Computed values

Crystal  System  Functional  Remark  Transition-state destabilization relative to the clean surface, both energies referenced to the gas (positive = less stable) [eV]
the reaction N2H4* → NH2NH* + H* on Mo(110) precovered with 1.1 C6H6 per nm²  1.75 nm² cell  RPBE//rev-vdW-DF2  the clean surface's cell may differ in width  0.16
reaction Rh(acac)(CO)2* → Rh(CO)2* + acac* on Rh(211) precovered with 7.3 CO per nm²  1.78 nm² cell, acac: acetylacetonate  r2SCAN+rVV10//rev-vdW-DF2  the same calculation in rev-vdW-DF2 missed its lab check on clean surfaces' barriers; the slab's lower magnetic state isn't used; it binds differently on the clean surface  2.12
reaction (Cp)* → cyclo[CCHCHCHCH]* + H* on Si-terminated NiSi2(111) precovered with 15.6 Si per nm²  1.15 nm² cell  optB88-vdW//rev-vdW-DF2  the same calculation in rev-vdW-DF2 missed its lab check on clean surfaces' barriers; the barrier may be too high, as the path starts above the reactants' lowest state; the surface itself rearranges  0.18
reaction AlCl3* → AlCl2* + Cl* on Al-terminated RuAl(100) precovered with 1.9 tmm per nm²  1.07 nm² cell, tmm: trimethylenemethane  rev-vdW-DF2  this method missed its lab check on clean surfaces' barriers; the saddle has no imaginary mode on a rigid slab; the saddle is mainly another motion than the bond's breaking; the clean surface's value is doubtful  0.46
Si2Cl6* → 2 SiCl3* step on the Ni/Si-terminated NiSi(111) surface at a precoverage of 6.9 CO per nm²  1.16 nm² cell  rev-vdW-DF2  this method missed its lab check on clean surfaces' barriers; the surface itself rearranges; only an estimate, as no saddle converged; the clean surface's value is doubtful; it binds differently on the clean surface  1.80
elementary step AlCl3* → AlCl2* + Cl* on RhAl(110) (Al/Rh termination, F precoverage 11.9 nm⁻²)  1.01 nm² cell  RPBE//rev-vdW-DF2  the surface itself rearranges; counts from the reactant's rearranged layer; may include a further rebuilding of the surface; it binds differently on the clean surface  1.10
reaction Ru(CH2CHCHCH2)(PhEt)* → Ru(cyclo[C(CH2CH2)CHCHCHCHCH])(CH2CHCHCH2)* + H* on Ru(10-15) precovered with 5.9 CO per nm²  1.69 nm² cell, PhEt: ethylbenzene  r2SCAN+rVV10//rev-vdW-DF2  the same calculation in rev-vdW-DF2 missed its lab check on clean surfaces' barriers  0.91
SiH3N(CH3)2(ads) → SiH2N(CH3)2(ads) + H(ads) on NbSi2(10-12) (Si termination, Si precoverage 13.7 nm⁻²)  1.53 nm² cell  r2SCAN+rVV10//rev-vdW-DF2  the same calculation in rev-vdW-DF2 missed its lab check on clean surfaces' barriers; the layer has a lower arrangement that the search missed; the barrier may be too high, as the path starts above the reactants' lowest state; it binds differently on the clean surface  1.68
the reaction Al(C2H5)3* → Al(C2H5)2* + C2H5* on Al-terminated Al3Ta(110) precovered with 5.7 Br per nm²  1.4 nm² cell  optB88-vdW//rev-vdW-DF2  the same calculation in rev-vdW-DF2 missed its lab check on clean surfaces' barriers; the barrier may be far too high, as the path may not begin at the reactant's lowest pose; the layer rearranges into a higher form than its reference, and a lower one may exist; only an estimate, as no saddle converged; it binds differently on the clean surface; the clean surface's value is doubtful  0.35
the reaction WCl6* → WCl5* + Cl* on Si-terminated tetragonal WSi2(112) precovered with 18.5 W per nm²  1.24 nm² cell  optB88-vdW//rev-vdW-DF2  the same calculation in rev-vdW-DF2 missed its lab check on clean surfaces' barriers; the layer is metastable; only an estimate, as no saddle converged; the clean surface's value is doubtful; it binds differently on the clean surface  -3.21
SiH2Cl2* → SiH2Cl* + Cl* on Co/Si-terminated CoSi(100) with 0.6 iPr-dad per nm²  1.56 nm² cell, iPr-dad: 1,4-diisopropyl-1,4-diazabutadiene  optB88-vdW//rev-vdW-DF2  the same calculation in rev-vdW-DF2 missed its lab check on clean surfaces' barriers; the barrier may be far too high, as the path may not begin at the reactant's lowest pose; the clean surface's value is doubtful; the clean surface's cell may differ in width  -0.22
the reaction CoCp(CO)2* → Co(cyclo[CCHCHCHCH])(CO)2* + H* on Si-terminated CoSi2(111) precovered with 5.4 CH3 per nm²  1.49 nm² cell  RPBE//rev-vdW-DF2  the surface itself rearranges; it binds differently on the clean surface  0.62
reaction Ir(C2H4)2(acac)* → Ir(C2H4)(acac)* + C2H4* on Ir(111) precovered with 5.6 CO per nm²  1.61 nm² cell, acac: acetylacetonate  rev-vdW-DF2  this method missed its lab check on clean surfaces' barriers; it binds differently on the clean surface; the clean surface's value is doubtful  1.11
reaction Al(CH3)2Cl* → Al(CH3)Cl* + CH3* on Al/Ni-terminated NiAl(110) precovered with 3.0 Me-amd per nm²  1.64 nm² cell, Me-amd: N,N'-dimethylacetamidinate  RPBE//rev-vdW-DF2  it binds differently on the clean surface; the clean surface's cell may differ in width  3.08
reaction Si3H8* → SiH3SiHSiH3* + H* on Si-terminated tetragonal MoSi2(112) precovered with 3.6 (Cp) per nm²  1.65 nm² cell  optB88-vdW//rev-vdW-DF2  the same calculation in rev-vdW-DF2 missed its lab check on clean surfaces' barriers; the barrier may be too high, as the path starts above the reactants' lowest state; the layer rearranges into a higher form than its reference, and a lower one may exist; the search may have missed a lower arrangement of the layer; the clean surface's cell may differ in width  1.01
reaction Sc(MeCp)3* → Sc(MeCp)2* + (MeCp)* on Al/Sc-terminated Al3Sc(111) precovered with 6.9 CH3 per nm²  2.03 nm² cell  RPBE//rev-vdW-DF2  only an estimate, as no saddle converged; it binds differently on the clean surface; the clean surface's value is doubtful  2.18